DFT results

At the r²SCAN level, Pb2HfSnO6 (Pmm2) (-2% biaxial strain in the (010) plane) shows a strain energy of 10.39 meV per atom and an avg. in-plane stress (+ = tension) of -5.871 GPa.